Simulation summary

* Ga2Ag2Te3Se (C2), free holes: r2SCAN+SOC (remark: The undoped crystal's own electrons and holes change the coefficient by 10 μV/K or more up to 10¹⁸ per cm³ at 900 K, and the second set's often at heavier doping and lower temperature too. Those values hang on the gap, and on giving electrons and holes the same relaxation time. r2SCAN usually makes a gap too narrow. HSE06 gives these bands a gap of 1.11 eV) S (300 K, doping 1e+18 cm⁻³) 377 μV/K, S (300 K, doping 1e+19 cm⁻³) 203 μV/K, S (300 K, doping 1e+20 cm⁻³) 99 μV/K, S (300 K, doping 1e+21 cm⁻³) 38 μV/K